First-principles data

## HgRb6Se4 in P6_3mc
an optimally tuned hybrid (PBE-based) results
tuned SR EXX fraction: 33.5 %
spread Ω of the Wannier function used in the optimal tuning: 7.37 Å²

## K2ZnGeSe4 in I-4
an optimally tuned hybrid (PBE-based) results
tuned SR EXX fraction: 34.1 %
spread Ω of the Wannier function used in the optimal tuning: 2.33 Å²

## In4LuP5S20 in C2
an optimally tuned hybrid (PBE-based) results
tuned SR EXX fraction: 33.0 %
spread Ω of the Wannier function used in the optimal tuning: 2.07 Å²

## O2Te in Fdd2
an optimally tuned hybrid (PBE-based) results
tuned SR EXX fraction: 21.9 %
spread Ω of the Wannier function used in the optimal tuning: 1.04 Å²

## cubic double perovskite CdO6Sr2W
an optimally tuned hybrid (PBE-based) results
tuned SR EXX fraction: 22.7 %
spread Ω of the Wannier function used in the optimal tuning: 1.18 Å²

## Cs2P6Sr in P6/m
an optimally tuned hybrid (PBE-based) results
tuned SR EXX fraction: 17.2 %
spread Ω of the Wannier function used in the optimal tuning: 4.33 Å²

## BrCdO2Sb in P2_1/m
an optimally tuned hybrid (PBE-based) results
tuned SR EXX fraction: 37.7 %
spread Ω of the Wannier function used in the optimal tuning: 1.79 Å²

## KAgSc2O4 in P-3m1
an optimally tuned hybrid (PBE-based) results
tuned SR EXX fraction: 27.0 %
spread Ω of the Wannier function used in the optimal tuning: 1.20 Å²